Computed values

| formula | system | method | remark | quadrupole coupling C_Q of ⁷¹Ga [MHz] |
|---|---|---|---|---|
| low-density a-InGaZnO4 (ρ = 4.75 g/cm³) | Ga atom (bonded to 4 O; 3.21 Å from the defect) at an O vacancy holding two H (charge +2; as one H on metal and a hydroxyl; the missing O was bonded to 2 In and 1 Ga; nearest metals Ga at 1.7 Å, In at 2.0 Å, In at 2.3 Å, In at 3.6 Å and Zn at 4.6 Å) | LAK on r2SCAN geometries | such values missed their lab check; a learned potential made the glass | 9.1 |